Computed values

According to r2SCANh, Mg₂₄Ti₅RuN₂₄ (space group P1, no. 1) has a theoretical energy gap of 1.33 eV.